Simulation summary

Compound; Symmetry; System; Functional; Specific surface energy [J/m^2]; lab value
rhombohedral Ba3V2O8(01-12) surface; R-3m; terminated by O over Ba; DFT-r2SCAN; 0.72; -
orthorhombic DyFeO3(121) surface; Pnma; terminated by O over 2 O, O and O; r2SCAN+U; 1.38; -
monoclinic Sr2FeUO6(001) surface; P21/c; terminated by half a layer of Sr2O2 over 2 O; r2SCAN+U; 1.11; -
monoclinic SiO2(11-2) surface; C2/c; terminated by O over O; DFT-r2SCAN; 1.41; SiO2 (amorphous): mean surface energy = 0.26 J/m² (siloxane (Si-O-Si) surface)
trigonal MgInGaF6(11-20) surface; P312; terminated by F over F and F; DFT-r2SCAN; 0.46; -
hexagonal YPt2In(10-12) surface; P63/mmc; terminated by Pt over YPt; DFT-r2SCAN; 1.27; -
TlSn2Br5; I4/mcm; (001) surface, ending in half a plane of Sn2Br over 2 Br; r2SCAN+rVV10; 0.30; -
rhombohedral ZrTi2C2(10-11) surface; R-3m; terminated by half a layer of Zr over Ti; DFT-r2SCAN; 3.00; -
tetragonal SrCu2O2(100) surface; I41/amd; terminated by half a layer of Cu over SrCuO2; DFT-r2SCAN; 0.75; -
tetragonal Hf2Pd2InSb(100) surface; I-42d; terminated by half a layer of Pd over Hf2InSb; DFT-r2SCAN; 1.68; -
orthorhombic BaCrF5(001) surface; P212121; terminated by 2 F over BaF; r2SCAN+U; 0.38; -
monoclinic Mg2TaN3(131) surface; C2/m; terminated by Mg2TaN3 over Mg2TaN3; DFT-r2SCAN; 1.27; -
monoclinic C14H14Cl2N4Zn(10-1) surface; P21; terminated by H over H; r2SCAN+rVV10; 0.11; -
cubic NbFe4Ru(100) surface; F-43m; terminated by half a layer of Ru over 2 Fe; DFT-r2SCAN; 2.69; -
monoclinic PdH2S4O14(100) surface; P21/c; terminated by H over O; r2SCAN+rVV10; 0.23; -
La2MgVO6; R-3; (11-20) surface, ending in O over O and O; r2SCAN+U; 1.21; -
monoclinic Zn2P2S6(110) surface; C2/m; terminated by S over Zn, S, S and P; r2SCAN+rVV10; 0.35; -
monoclinic NaYO2(24-1) surface; C2/c; terminated by NaYO2 over NaYO2; DFT-r2SCAN; 0.84; -
Chevrel-type CdMo6S8(10-11) surface; -; terminated by half a layer of Cd over S; DFT-r2SCAN; 0.48; -
half-Heusler LiCdAs; F-43m; (100) surface, ending in half a plane of LiCd over As; DFT-r2SCAN; 0.84; -
hexagonal MnRhAs(10-10) surface; P-62m; terminated by Mn over As; DFT-r2SCAN; 1.31; -
Mg4RhPd; P4/mmm; (100) surface, ending in half a plane of Mg2Rh over Mg2Pd; DFT-r2SCAN; 1.40; -
monoclinic K4Ti3S14(11-1) surface; C2/c; terminated by K over S; DFT-r2SCAN; 0.17; -
Li3SrMnN3; R-3; (10-14) surface, ending in Li (out of LiN) over N (out of LiN) and Li; DFT-r2SCAN; 1.00; -